Relaxed structures from a DFT study of the ligand transfer F* + TiCl4 → Cl* + TiFCl3, which hands Cl to a top Al atom (originally bonded to 5 F; already with 2 Cl in place of as many F) on α-AlF3(01-12) at its fivefold site

They can include metastable forms and reference structures, such as a clean host or a free molecule. Learned potentials proposed many of the starting structures, and made any amorphous part.

A slab (Al48Cl6F142Ti), relaxed in r2SCAN+rVV10 with the first 56 atoms held:
197
Lattice="13.872 0 0 0.5614 13.8607 0 0 0 27.5" pbc="T T F"
F 6.68 0.451 6
F 13.616 0.451 6.001
F 3.353 3.916 6
F 10.285 3.914 6.001
F 6.958 7.379 6.001
F 13.898 7.383 6
F 3.633 10.847 6
F 10.57 10.849 6
F 1.965 0.369 7.363
F 8.901 0.369 7.363
F 3.991 1.794 7.396
F 10.927 1.794 7.397
F 5.574 3.834 7.363
F 12.509 3.834 7.362
F 0.663 5.26 7.395
F 7.6 5.259 7.396
F 2.246 7.3 7.363
F 9.181 7.299 7.362
F 4.272 8.725 7.396
F 11.207 8.725 7.395
F 5.854 10.765 7.363
F 12.791 10.765 7.363
F 0.944 12.19 7.396
F 7.88 12.19 7.396
Al 0.153 0.141 7.579
Al 7.089 0.141 7.579
Al 3.762 3.606 7.579
Al 10.697 3.606 7.58
Al 0.434 7.072 7.579
Al 7.37 7.071 7.579
Al 4.042 10.536 7.579
Al 10.978 10.537 7.579
Al 3.605 0.18 7.966
Al 10.541 0.18 7.967
Al 0.277 3.646 7.966
Al 7.214 3.645 7.967
Al 3.886 7.111 7.966
Al 10.822 7.111 7.965
Al 0.559 10.576 7.966
Al 7.494 10.576 7.966
F 6.93 1.913 8.076
F 13.866 1.913 8.076
F 2.002 3.298 8.083
F 8.938 3.297 8.086
F 3.603 5.378 8.076
F 10.539 5.378 8.075
F 5.611 6.763 8.085
F 12.546 6.763 8.082
F 7.211 8.843 8.075
F 14.147 8.843 8.077
F 2.283 10.227 8.084
F 9.219 10.228 8.083
F 3.883 12.308 8.076
F 10.819 12.308 8.077
F 5.891 13.693 8.084
F 12.827 13.693 8.084
F 4.143 3.341 9.419
F 11.07 3.337 9.433
F 0.827 6.798 9.414
F 4.42 10.273 9.42
F 1.092 13.733 9.422
F 8.028 13.741 9.418
F 7.733 6.821 9.457
F 11.343 10.282 9.45
F 3.285 0.607 9.613
F 10.226 0.589 9.618
F 6.913 4.065 9.621
F 13.819 4.07 9.612
F 3.597 7.534 9.621
F 10.493 7.542 9.599
F 7.188 10.994 9.612
F 14.116 11.001 9.614
F 2.121 4.065 10.837
F 12.686 7.523 10.828
F 5.449 0.612 10.867
F 12.387 0.591 10.881
F 0.657 2.017 10.873
F 7.608 2.021 10.891
F 9.068 4.063 10.901
F 4.282 5.483 10.893
F 11.214 5.464 10.88
F 5.752 7.536 10.948
F 0.962 8.945 10.871
F 7.883 8.941 10.931
F 2.406 10.999 10.864
F 9.352 10.997 10.915
F 4.553 12.421 10.884
F 11.489 12.402 10.927
Al 0.267 0.275 11.136
Al 7.201 0.282 11.131
Al 3.873 3.747 11.131
Al 0.563 7.209 11.124
Al 4.155 10.678 11.134
Al 10.812 3.73 11.159
Al 7.502 7.201 11.212
Al 11.101 10.665 11.203
Al 3.739 0.289 11.349
Al 0.417 3.746 11.342
Al 10.969 7.206 11.291
Al 0.698 10.675 11.348
Al 7.626 10.683 11.336
Al 10.67 0.271 11.354
Al 7.353 3.743 11.37
Al 4.033 7.215 11.364
F 10.426 2.034 11.611
F 3.483 2.05 11.608
F 5.592 3.412 11.604
F 12.533 3.426 11.628
F 7.102 5.492 11.636
F 14.042 5.512 11.611
F 2.275 6.885 11.608
F 9.236 6.863 11.608
F 3.766 8.98 11.616
F 10.717 8.951 11.613
F 12.83 10.331 11.613
F 5.868 10.361 11.599
F 14.319 12.439 11.615
F 7.362 12.45 11.589
F 2.547 13.822 11.612
F 9.474 13.819 11.614
F 13.841 0.75 12.871
F 6.884 0.754 12.86
F 3.488 4.204 12.857
F 10.484 4.158 12.931
F 14.125 7.681 12.862
F 3.827 11.15 12.864
F 11.432 6.913 12.981
F 7.27 7.586 12.977
F 8.006 10.451 13.036
F 10.851 11.069 12.963
F 4.126 0.039 13.076
F 11.043 0.012 13.071
F 0.835 3.473 13.057
F 7.787 3.486 13.107
F 4.406 6.943 13.083
F 1.091 10.402 13.068
F 5.666 4.182 14.124
F 12.715 4.107 14.349
F 5.982 11.115 14.345
F 2.12 0.663 14.434
F 11.252 2.12 14.356
F 0.962 5.617 14.391
F 2.421 7.585 14.404
F 9.405 7.594 14.384
F 11.505 9.036 14.368
F 4.568 9.102 14.42
F 1.246 12.545 14.395
F 8.172 12.58 14.363
Al 0.379 0.416 14.516
Al 7.291 0.444 14.508
F 9.027 0.713 14.477
F 4.276 2.179 14.457
Al 3.965 3.913 14.495
F 7.89 5.586 14.504
Al 0.693 7.364 14.505
Al 4.255 10.833 14.508
F 12.963 11.041 14.45
Al 10.997 3.859 14.569
Al 11.162 7.314 14.718
Al 7.647 7.352 14.719
Al 11.22 10.785 14.701
Al 7.735 10.846 14.827
Al 3.881 0.411 14.925
Al 10.822 0.397 14.9
Al 0.571 3.871 14.9
Al 7.286 3.912 14.9
Al 4.185 7.347 14.917
Al 0.843 10.807 14.912
F 10.877 5.581 15.014
F 7.391 9.078 15.014
F 9.503 10.442 15.031
F 5.676 0.075 15.094
F 12.632 0.07 15.076
F 0.241 2.075 15.113
F 7.044 2.098 15.065
F 2.347 3.567 15.108
F 3.854 5.534 15.144
F 5.949 7.026 15.105
F 12.927 7.04 15.061
F 0.542 8.996 15.136
F 2.639 10.483 15.088
F 4.109 12.473 15.13
F 11.01 12.495 15.085
Cl 9.362 3.497 15.978
F 6.605 4.267 16.389
F 10.914 7.666 16.421
F 7.454 11.266 16.418
F 3.605 0.812 16.513
F 10.614 0.783 16.503
F 3.856 7.768 16.493
F 0.606 11.233 16.504
Cl 13.976 4.432 16.925
Cl 8.205 7.273 17.117
Cl 11.479 10.339 17.112
Ti 9.982 8.67 17.85
Cl 8.685 10.041 18.888
Cl 10.954 7.638 19.46

A slab (Al48Cl6F142Ti), relaxed in r2SCAN+rVV10 with the first 56 atoms held:
197
Lattice="13.872 0 0 0.5614 13.8607 0 0 0 27.5" pbc="T T F"
F 6.68 0.451 6
F 13.616 0.451 6.001
F 3.353 3.916 6
F 10.285 3.914 6.001
F 6.958 7.379 6.001
F 13.898 7.383 6
F 3.633 10.847 6
F 10.57 10.849 6
F 1.965 0.369 7.363
F 8.901 0.369 7.363
F 3.991 1.794 7.396
F 10.927 1.794 7.397
F 5.574 3.834 7.363
F 12.509 3.834 7.362
F 0.663 5.26 7.395
F 7.6 5.259 7.396
F 2.246 7.3 7.363
F 9.181 7.299 7.362
F 4.272 8.725 7.396
F 11.207 8.725 7.395
F 5.854 10.765 7.363
F 12.791 10.765 7.363
F 0.944 12.19 7.396
F 7.88 12.19 7.396
Al 0.153 0.141 7.579
Al 7.089 0.141 7.579
Al 3.762 3.606 7.579
Al 10.697 3.606 7.58
Al 0.434 7.072 7.579
Al 7.37 7.071 7.579
Al 4.042 10.536 7.579
Al 10.978 10.537 7.579
Al 3.605 0.18 7.966
Al 10.541 0.18 7.967
Al 0.277 3.646 7.966
Al 7.214 3.645 7.967
Al 3.886 7.111 7.966
Al 10.822 7.111 7.965
Al 0.559 10.576 7.966
Al 7.494 10.576 7.966
F 6.93 1.913 8.076
F 13.866 1.913 8.076
F 2.002 3.298 8.083
F 8.938 3.297 8.086
F 3.603 5.378 8.076
F 10.539 5.378 8.075
F 5.611 6.763 8.085
F 12.546 6.763 8.082
F 7.211 8.843 8.075
F 14.147 8.843 8.077
F 2.283 10.227 8.084
F 9.219 10.228 8.083
F 3.883 12.308 8.076
F 10.819 12.308 8.077
F 5.891 13.693 8.084
F 12.827 13.693 8.084
F 4.151 3.341 9.42
F 0.818 6.789 9.413
F 7.743 6.812 9.431
F 4.431 10.266 9.418
F 11.343 10.288 9.445
F 1.084 13.733 9.441
F 8.025 13.744 9.422
F 11.044 3.375 9.456
F 3.296 0.604 9.615
F 10.231 0.598 9.61
F 6.917 4.067 9.626
F 13.822 4.073 9.602
F 3.572 7.535 9.616
F 10.507 7.505 9.62
F 7.194 10.999 9.619
F 14.103 11.008 9.6
F 2.127 4.061 10.803
F 0.951 8.925 10.846
F 2.417 10.981 10.843
F 5.454 0.611 10.874
F 12.402 0.587 10.91
F 0.678 1.995 10.895
F 7.6 2.032 10.91
F 9.057 4.088 10.946
F 4.27 5.483 10.898
F 5.733 7.537 10.884
F 12.676 7.517 10.862
F 7.883 8.954 10.899
F 9.351 11.015 10.928
F 4.573 12.412 10.883
F 11.498 12.409 10.917
F 11.209 5.475 10.986
Al 7.204 0.285 11.137
Al 3.866 3.743 11.134
Al 0.549 7.19 11.122
Al 7.487 7.214 11.149
Al 4.169 10.675 11.128
Al 0.28 0.257 11.184
Al 10.804 3.738 11.222
Al 11.104 10.676 11.194
Al 10.672 0.285 11.332
Al 0.418 3.729 11.309
Al 0.699 10.656 11.296
Al 3.747 0.283 11.354
Al 7.345 3.758 11.384
Al 4.022 7.213 11.35
Al 10.956 7.219 11.359
Al 7.637 10.687 11.36
F 3.485 2.047 11.615
F 10.401 2.035 11.594
F 5.582 3.431 11.617
F 12.544 3.378 11.572
F 7.082 5.522 11.629
F 14.049 5.493 11.604
F 2.267 6.887 11.61
F 9.198 6.896 11.627
F 3.772 8.978 11.617
F 10.696 8.975 11.593
F 12.836 10.322 11.602
F 5.878 10.352 11.615
F 7.364 12.448 11.612
F 14.332 12.4 11.618
F 2.571 13.787 11.605
F 9.474 13.813 11.596
F 0.04 0.652 12.932
F 6.888 0.748 12.869
F 3.463 4.205 12.871
F 14.114 7.64 12.873
F 7.162 7.674 12.892
F 3.842 11.148 12.865
F 10.864 11.075 12.95
F 11.023 0.071 13.039
F 0.941 3.492 12.999
F 10.485 4.095 13.001
F 1.137 10.317 12.999
F 4.139 0.038 13.083
F 7.732 3.52 13.128
F 4.404 6.938 13.077
F 11.379 7.041 13.066
F 8.016 10.423 13.081
F 12.761 4.252 13.91
F 5.607 4.157 14.2
F 1.282 12.464 14.335
F 11.363 2.162 14.404
F 2.381 7.568 14.376
F 9.315 7.595 14.406
F 4.553 9.085 14.395
F 6.016 11.056 14.397
F 13.013 11.083 14.384
F 8.177 12.586 14.415
Al 7.291 0.454 14.519
F 2.142 0.62 14.452
F 9.022 0.772 14.455
F 4.179 2.187 14.501
Al 3.885 3.913 14.524
F 7.817 5.634 14.518
Al 0.644 7.365 14.525
Al 7.575 7.383 14.545
F 11.519 9.114 14.455
Al 4.286 10.822 14.502
F 0.917 5.616 14.605
Al 0.405 0.342 14.663
Al 0.447 3.844 14.744
Al 11.17 3.925 14.666
Al 0.885 10.763 14.736
Al 11.242 10.849 14.688
Al 10.815 0.462 14.839
Al 3.878 0.396 14.942
Al 7.277 3.913 14.931
Al 4.148 7.345 14.901
Al 11.093 7.401 14.902
Al 7.787 10.831 14.91
F 0.215 2.082 14.95
F 10.889 5.631 15.003
F 10.971 12.558 14.977
F 13.139 13.836 14.972
F 5.669 0.077 15.09
F 7.016 2.097 15.088
F 5.933 7.067 15.12
F 12.913 7.108 15.139
F 0.552 9.027 15.118
F 7.447 9.025 15.149
F 2.648 10.465 15.073
F 9.553 10.499 15.103
F 4.129 12.444 15.143
F 2.229 3.627 15.182
F 3.808 5.547 15.153
Cl 9.361 3.519 15.925
F 6.622 4.294 16.426
F 0.643 11.177 16.421
F 3.633 0.772 16.545
F 10.649 0.751 16.473
F 3.793 7.788 16.468
F 10.765 7.758 16.497
F 7.459 11.26 16.485
Cl 12.98 4.058 16.564
Cl 0.619 0.005 17.082
Cl 11.798 10.834 17.135
Ti 13.574 12.188 17.862
Cl 12.363 13.536 19.028
Cl 0.729 11.109 19.415

A slab (Al48Cl6F142Ti), relaxed in r2SCAN+rVV10 with the first 56 atoms held:
197
Lattice="13.872 0 0 0.5614 13.8607 0 0 0 27.5" pbc="T T F"
F 6.68 0.451 6
F 13.616 0.451 6.001
F 3.353 3.916 6
F 10.285 3.914 6.001
F 6.958 7.379 6.001
F 13.898 7.383 6
F 3.633 10.847 6
F 10.57 10.849 6
F 1.965 0.369 7.363
F 8.901 0.369 7.363
F 3.991 1.794 7.396
F 10.927 1.794 7.397
F 5.574 3.834 7.363
F 12.509 3.834 7.362
F 0.663 5.26 7.395
F 7.6 5.259 7.396
F 2.246 7.3 7.363
F 9.181 7.299 7.362
F 4.272 8.725 7.396
F 11.207 8.725 7.395
F 5.854 10.765 7.363
F 12.791 10.765 7.363
F 0.944 12.19 7.396
F 7.88 12.19 7.396
Al 0.153 0.141 7.579
Al 7.089 0.141 7.579
Al 3.762 3.606 7.579
Al 10.697 3.606 7.58
Al 0.434 7.072 7.579
Al 7.37 7.071 7.579
Al 4.042 10.536 7.579
Al 10.978 10.537 7.579
Al 3.605 0.18 7.966
Al 10.541 0.18 7.967
Al 0.277 3.646 7.966
Al 7.214 3.645 7.967
Al 3.886 7.111 7.966
Al 10.822 7.111 7.965
Al 0.559 10.576 7.966
Al 7.494 10.576 7.966
F 6.93 1.913 8.076
F 13.866 1.913 8.076
F 2.002 3.298 8.083
F 8.938 3.297 8.086
F 3.603 5.378 8.076
F 10.539 5.378 8.075
F 5.611 6.763 8.085
F 12.546 6.763 8.082
F 7.211 8.843 8.075
F 14.147 8.843 8.077
F 2.283 10.227 8.084
F 9.219 10.228 8.083
F 3.883 12.308 8.076
F 10.819 12.308 8.077
F 5.891 13.693 8.084
F 12.827 13.693 8.084
F 4.149 3.345 9.422
F 0.814 6.798 9.422
F 7.742 6.809 9.428
F 4.418 10.273 9.422
F 11.347 10.28 9.43
F 1.112 13.716 9.402
F 11.045 3.375 9.46
F 8.013 13.765 9.46
F 3.312 0.61 9.619
F 10.204 0.6 9.6
F 6.925 4.048 9.631
F 13.816 4.089 9.598
F 3.57 7.534 9.616
F 10.51 7.484 9.623
F 7.185 11.001 9.614
F 14.119 10.997 9.612
F 12.4 0.593 10.805
F 0.682 2.009 10.834
F 2.124 4.072 10.804
F 5.465 0.618 10.948
F 4.27 5.488 10.901
F 5.728 7.54 10.886
F 12.673 7.509 10.872
F 0.951 8.934 10.884
F 7.878 8.949 10.888
F 2.407 10.994 10.875
F 9.346 11.005 10.906
F 4.558 12.423 10.889
F 11.506 12.402 10.905
F 7.608 2.025 10.971
F 9.063 4.083 10.959
F 11.21 5.462 11.022
Al 0.274 0.27 11.102
Al 3.866 3.75 11.136
Al 0.548 7.197 11.137
Al 7.483 7.212 11.145
Al 4.16 10.681 11.136
Al 7.22 0.279 11.214
Al 10.805 3.726 11.227
Al 11.098 10.663 11.168
Al 10.685 0.278 11.299
Al 0.42 3.736 11.301
Al 0.694 10.667 11.341
Al 7.629 10.682 11.348
Al 3.745 0.293 11.362
Al 7.345 3.757 11.393
Al 4.017 7.219 11.354
Al 10.954 7.211 11.366
F 10.414 2.021 11.587
F 3.473 2.058 11.613
F 5.578 3.436 11.623
F 12.549 3.368 11.573
F 7.076 5.522 11.615
F 14.047 5.492 11.617
F 2.264 6.885 11.615
F 9.195 6.888 11.627
F 3.764 8.981 11.616
F 10.69 8.964 11.573
F 12.826 10.325 11.593
F 5.87 10.351 11.602
F 7.371 12.433 11.622
F 14.316 12.436 11.599
F 2.547 13.818 11.601
F 9.513 13.792 11.621
F 13.828 0.748 12.828
F 3.448 4.213 12.871
F 14.107 7.641 12.888
F 7.164 7.661 12.889
F 10.846 11.032 12.911
F 3.854 11.152 12.87
F 11.166 0.113 12.998
F 6.975 0.685 12.967
F 0.925 3.464 13
F 10.489 4.026 13.032
F 4.091 0.05 13.09
F 7.741 3.568 13.132
F 4.39 6.943 13.08
F 11.369 7.049 13.079
F 1.077 10.382 13.059
F 7.981 10.397 13.066
F 12.746 4.197 13.934
F 5.594 4.194 14.192
F 1.253 12.531 14.308
F 9.111 0.815 14.409
F 2.37 7.575 14.403
F 9.311 7.601 14.413
F 4.544 9.089 14.397
F 5.996 11.062 14.44
F 12.959 11.106 14.428
F 8.184 12.551 14.407
Al 0.379 0.385 14.46
F 2.106 0.64 14.455
F 4.163 2.205 14.505
Al 3.878 3.929 14.523
F 7.835 5.635 14.546
Al 0.632 7.393 14.547
Al 7.569 7.379 14.545
F 11.525 9.108 14.497
Al 4.258 10.827 14.518
F 11.377 2.127 14.565
F 0.894 5.623 14.589
Al 11.213 10.836 14.646
Al 7.355 0.431 14.699
Al 11.156 3.922 14.701
Al 10.849 0.419 14.765
Al 0.452 3.851 14.755
F 10.912 12.568 14.787
Al 3.875 0.403 14.941
Al 7.255 3.925 14.922
Al 4.141 7.356 14.909
Al 11.085 7.398 14.92
Al 0.843 10.824 14.886
Al 7.765 10.818 14.886
F 0.226 2.059 14.993
F 7.002 2.145 15.021
F 10.877 5.624 15.003
F 9.532 10.468 15.038
F 12.637 0.035 15.07
F 5.639 0.087 15.067
F 5.927 7.052 15.108
F 0.525 9.039 15.15
F 7.423 9.015 15.139
F 2.634 10.478 15.072
F 4.103 12.461 15.136
F 2.218 3.636 15.183
F 3.79 5.555 15.161
F 12.899 7.098 15.152
Cl 9.366 3.507 15.971
F 6.619 4.294 16.427
F 10.602 0.381 16.507
F 3.575 0.783 16.535
F 10.748 7.735 16.516
F 3.817 7.789 16.483
F 7.522 11.194 16.494
F 0.641 11.317 16.464
Cl 13.01 4.072 16.588
Cl 7.807 0.222 17.067
Cl 11.495 11.18 17.139
Ti 10.267 12.987 17.898
Cl 9.047 11.801 19.235
Cl 10.828 0.219 19.386

A slab (Al48Cl3F141), relaxed in r2SCAN+rVV10 with the first 56 atoms held:
192
Lattice="13.872 0 0 0.5614 13.8607 0 0 0 27.5" pbc="T T F"
F 6.68 0.451 6
F 13.616 0.451 6.001
F 3.353 3.916 6
F 10.285 3.914 6.001
F 6.958 7.379 6.001
F 13.898 7.383 6
F 3.633 10.847 6
F 10.57 10.849 6
F 1.965 0.369 7.363
F 8.901 0.369 7.363
F 3.991 1.794 7.396
F 10.927 1.794 7.397
F 5.574 3.834 7.363
F 12.509 3.834 7.362
F 0.663 5.26 7.395
F 7.6 5.259 7.396
F 2.246 7.3 7.363
F 9.181 7.299 7.362
F 4.272 8.725 7.396
F 11.207 8.725 7.395
F 5.854 10.765 7.363
F 12.791 10.765 7.363
F 0.944 12.19 7.396
F 7.88 12.19 7.396
Al 0.153 0.141 7.579
Al 7.089 0.141 7.579
Al 3.762 3.606 7.579
Al 10.697 3.606 7.58
Al 0.434 7.072 7.579
Al 7.37 7.071 7.579
Al 4.042 10.536 7.579
Al 10.978 10.537 7.579
Al 3.605 0.18 7.966
Al 10.541 0.18 7.967
Al 0.277 3.646 7.966
Al 7.214 3.645 7.967
Al 3.886 7.111 7.966
Al 10.822 7.111 7.965
Al 0.559 10.576 7.966
Al 7.494 10.576 7.966
F 6.93 1.913 8.076
F 13.866 1.913 8.076
F 2.002 3.298 8.083
F 8.938 3.297 8.086
F 3.603 5.378 8.076
F 10.539 5.378 8.075
F 5.611 6.763 8.085
F 12.546 6.763 8.082
F 7.211 8.843 8.075
F 14.147 8.843 8.077
F 2.283 10.227 8.084
F 9.219 10.228 8.083
F 3.883 12.308 8.076
F 10.819 12.308 8.077
F 5.891 13.693 8.084
F 12.827 13.693 8.084
F 4.143 3.34 9.419
F 11.068 3.35 9.44
F 0.816 6.803 9.421
F 7.746 6.804 9.427
F 4.421 10.272 9.423
F 11.357 10.269 9.42
F 1.093 13.733 9.422
F 8.03 13.738 9.422
F 3.294 0.602 9.615
F 10.228 0.603 9.615
F 6.916 4.063 9.623
F 13.822 4.067 9.614
F 3.579 7.532 9.617
F 10.508 7.524 9.614
F 7.182 10.995 9.615
F 14.119 11.001 9.615
F 2.123 4.061 10.841
F 5.459 0.601 10.874
F 12.392 0.593 10.885
F 0.664 2.015 10.874
F 7.611 2.017 10.906
F 9.067 4.065 10.903
F 4.278 5.479 10.89
F 11.207 5.474 10.928
F 5.74 7.525 10.886
F 12.678 7.529 10.86
F 0.952 8.947 10.878
F 7.883 8.943 10.89
F 2.413 10.995 10.876
F 9.345 10.996 10.877
F 4.562 12.414 10.888
F 11.496 12.41 10.872
Al 0.275 0.277 11.138
Al 7.209 0.273 11.138
Al 3.872 3.743 11.134
Al 0.555 7.207 11.137
Al 7.491 7.203 11.147
Al 4.163 10.673 11.14
Al 11.099 10.675 11.136
Al 10.813 3.734 11.172
Al 10.677 0.274 11.35
Al 0.417 3.745 11.348
Al 10.964 7.217 11.345
Al 0.699 10.675 11.35
Al 3.747 0.283 11.352
Al 7.356 3.744 11.372
Al 4.026 7.209 11.356
Al 7.633 10.673 11.351
F 3.491 2.044 11.609
F 10.427 2.032 11.615
F 5.596 3.415 11.601
F 12.534 3.421 11.629
F 7.103 5.505 11.627
F 14.041 5.509 11.612
F 2.272 6.886 11.61
F 9.209 6.888 11.611
F 3.776 8.974 11.614
F 10.706 8.981 11.598
F 5.879 10.349 11.611
F 12.817 10.35 11.609
F 7.378 12.435 11.608
F 14.321 12.439 11.613
F 2.555 13.816 11.611
F 9.485 13.807 11.608
F 6.904 0.729 12.871
F 13.849 0.747 12.87
F 10.476 4.147 12.939
F 3.494 4.196 12.859
F 7.181 7.652 12.89
F 14.128 7.678 12.874
F 3.859 11.14 12.874
F 10.799 11.145 12.871
F 11.387 6.987 13.046
F 4.144 0.038 13.075
F 0.836 3.47 13.059
F 7.792 3.505 13.11
F 4.413 6.933 13.074
F 1.09 10.404 13.067
F 8.021 10.397 13.068
F 11.602 13.85 13.071
F 5.67 4.171 14.108
F 9.342 7.56 14.343
F 2.135 0.653 14.41
F 11.23 2.118 14.354
F 12.712 4.081 14.355
F 0.936 5.613 14.397
F 2.406 7.558 14.42
F 4.549 9.075 14.397
F 11.488 9.092 14.384
F 6.014 11.023 14.424
F 12.953 11.039 14.423
F 1.252 12.541 14.388
F 8.161 12.541 14.38
Al 0.395 0.414 14.516
Al 7.296 0.41 14.523
F 9.036 0.657 14.499
F 4.284 2.171 14.476
Al 3.971 3.904 14.501
F 7.855 5.607 14.536
Al 0.665 7.359 14.527
Al 7.601 7.36 14.544
Al 4.27 10.81 14.522
Al 11.209 10.829 14.524
Al 10.993 3.869 14.581
Al 3.887 0.399 14.927
Al 10.839 0.399 14.914
Al 0.567 3.869 14.916
Al 7.279 3.891 14.908
Al 4.169 7.336 14.919
Al 11.104 7.363 14.887
Al 0.851 10.805 14.91
Al 7.783 10.804 14.91
F 7.055 2.075 15.049
F 10.874 5.581 15.011
F 5.679 0.059 15.106
F 12.643 0.075 15.066
F 0.263 2.064 15.12
F 2.352 3.575 15.106
F 3.876 5.53 15.144
F 5.965 7.053 15.104
F 12.907 7.068 15.092
F 0.548 9.007 15.131
F 7.494 9.001 15.146
F 2.646 10.484 15.095
F 9.579 10.502 15.08
F 4.136 12.458 15.112
F 11.076 12.466 15.132
Cl 9.341 3.501 15.976
F 6.56 4.235 16.379
F 3.58 0.784 16.51
F 10.631 0.787 16.513
F 3.869 7.769 16.493
F 0.564 11.245 16.485
F 7.5 11.247 16.484
Cl 13.996 4.408 16.941
Cl 10.659 7.866 16.919
